formula	case	functional	remark	¹⁷O A-tensor eigenvalue of smallest magnitude [MHz]	principal component of A(¹⁷O) with the second-largest magnitude [MHz]	¹⁷O principal hyperfine coupling constant (largest in magnitude) [MHz]	core correction A1c to the ¹⁷O Fermi-contact hyperfine coupling [MHz]
low quartz (SiO2)	V_Si, charge -3, spin 1/2, about C1 symmetry, nucleus: O with 1 Si at 1.61 Å, with the most spin	HSE06	HSE06, which gave the structure, may spread the hole too far	32.6	34.9	-279	87.6